Simulation summary

With HSE06, we obtain for Pd at the Al position in corundum (Al₂O₃) (charge 0, spin 1/2, about C1 symmetry, nucleus: Al with 6 O at 1.85 to 1.98 Å, 2.81 Å from the atom with the most spin) a ²⁷Al nuclear quadrupole coupling constant (NQCC) of 1.57 MHz, a quadrupolar asymmetry parameter η_Q of 0.82, a spin-up minus spin-down electron count in the atom's Voronoi cell of -0.002 electrons, an integrated s spin density inside the atomic PAW sphere of -0.001 electrons, a PAW-sphere p spin population of the atom of -0.001 electrons and a d-orbital spin population in the atom's PAW sphere of -0.001 electrons.

Calculations on Tc on Zr's site in monoclinic ZrO2 in P21/c (charge +2, spin 1/2, about C1 symmetry, nucleus: Tc with 7 O at 1.81 to 2.34 Å, part of the defect and with the most spin) with r2SCAN on HSE06 geometries yield a spin-up minus spin-down electron count in the atom's Voronoi cell of 0.780 electrons.

With ωB97X-D3(BJ), we obtain for the gas-phase abstraction Ga(C2H5)3 + F → Ga(CH3CH)(C2H5)2 + HF a Hirshfeld atomic charge of gallium in product 1 of 0.46 e, a newly formed F–H bond distance in product 2 of 0.93 Å, a MBO(F–H) for the new bond in the second product of 0.97 and a partial atomic charge of fluorine in the second product (Hirshfeld method) of -0.22 e.

With HSE06 on r2SCAN geometries, we obtain for anatase-phase TiO₂ (space group I41/amd) with 6.25% of the Ti atoms replaced by Ta (1.8×10²¹ cm⁻³) (periodic dopants in the neutral charge state, lattice vectors of the r2SCAN-relaxed undoped host, spin-orbit effects omitted) (remark: not checked against measurements) an E_F − E_CBM of the pure host at equal electron concentration with a homogeneous compensating background charge of 0.540 eV.

With DD-RSH-CAM, we obtain for interstitial Ru in monoclinic Al₇BN₈ in Cm, #8 (alloy with an ordered atomic arrangement) (remark: a lower state may be missing; less sure for a partly filled d or f shell; this method missed its lab check) an ε(4+/3+) − E_v of 0.47 eV, an E_c − ε(4+/3+) of 5.42 eV, an ε(3+/2+) − E_v of 1.31 eV, an E_c − ε(3+/2+) of 4.59 eV, an ε(2+/0) − E_v of 2.80 eV and an E_c − ε(2+/0) of 3.10 eV.

Calculations on P at the Si position adjacent to Cl at the C position in 4H-SiC (4H polytype, charge -1, spin 1/2, on the hexagonal site of C and the quasi-cubic site of Si, about C1 symmetry, nucleus: C with 4 Si at 1.83 to 1.89 Å, 1.83 Å from the atom with the most spin) with DD-PBE0 on HSE06 geometries yield a ¹³C Fermi contact term a of 26.6 MHz, a ¹³C anisotropic hyperfine parameter b (A∥ = a + 2b) of 2.46 MHz and a spin-up minus spin-down electron count in the atom's Voronoi cell of 0.033 electrons.

With HSE06, we obtain for Y at the Hf position adjacent to La at the Hf position in HfZrO₄ in Pc, #7 (polar orthorhombic phase, Hf and Zr in alternate (001) planes, charge -1, spin 1/2, about C1 symmetry, nucleus: Y with 8 O at 2.15 to 2.94 Å, part of the defect, 2.22 Å from the atom with the most spin) (remark: this charge is never the stable one; the isotropic part lacks core polarization) a ⁸⁹Y hyperfine A-tensor eigenvalue of smallest magnitude of 6.96 MHz, an intermediate-magnitude principal component of A(⁸⁹Y) of 8.18 MHz and a ⁸⁹Y HFC principal value (largest in magnitude) of 8.61 MHz.

Calculations on a free-standing (001) slab, 0.7 nm thick, of tetragonal Pt₂Si in I4/mmm, #139 (5 atomic layers, Si-terminated on both sides, T = 300 K, transport along [110]) with r²SCAN (remark: not checked against measurements) yield a ballistic conductance per unit width of 6.08 G₀/nm, a ballistic conductance normalised to cross-sectional area of 0.677 ×10¹⁵ S/m², a conductance per unit cross section relative to bulk in the ballistic limit of 1.26 and a bulk-normalized conductivity (CRTA, same τ as bulk) of 0.785.

With r2SCAN on r2SCAN+rVV10 geometries, we obtain for the reaction Si-O + CH3OH → Si-OCH3 + H-O of one molecule with one Si-O bond in organosilicate glass (SiCOH) with one methyl group to three Si (modelled as Si30C10O55H30) (at one 1.62 Å bond picked as typical, with the attacked Si bonded to 4 O, and the leaving O to 2 Si at an angle of 136° to the bond) (remark: not checked against measurements; the glass is a bond-switching model) an energy of the pre-reaction complex relative to the gas-phase molecule and the bare glass of 0.29 eV.

Calculations on the etch step *Al + *NH2 + HF(g) + NH3(g) → *Al-F + NH3(g) + NH3(g) (HF turning NH2 into NH3, with NH3 as the proton's relay) on (10-10)-oriented AlN with one Al–NH₂ bond per surface Al and one N–H bond per surface N (computational cell spanning 0.93 nm² in the surface plane) with r2SCAN+rVV10 yield a zero-point energy correction to the co-adsorption energy of the two reactant molecules of 0.14 eV and a zero-point correction ΔE_ZPE to the energy of reaction from isolated reactants to isolated products of 0.04 eV.

Calculations on an O atom (bonded to 4 Zn; 2.71 Å from the defect) at an O vacancy holding one H (charge +1; as H on metal; the missing O was bonded to 1 Ga and 3 Zn; nearest metals Zn at 1.8 Å, Zn at 1.8 Å, Zn at 2.7 Å, Zn at 2.9 Å and Ga at 2.9 Å) in amorphous 1:3:6 indium-gallium-zinc oxide with LAK on r2SCAN geometries (remark: such values missed their lab check; a learned potential made the glass; includes a lasting rearrangement of the glass; the sign means little, as η is near 1) yield a NQCC C_Q for ¹⁷O of 2.50 MHz.

Calculations on the recoil ejection of Si from the surface of initially bare β-Si3N4(10-10), then modified (2 N replaced by 3 O: 0.8 per nm²) (kick along the outward normal to the Si atom, which has 3 Si-N and 1 Si-O bonds to the surface and lies 2.20 Å below the highest atom, 1.32 nm² cell at 0 K) with r2SCAN+rVV10 on r2SCAN geometries (remark: not checked against measurements) yield an unrelaxed removal energy of neutral Si (all atoms fixed) of 17.03 eV.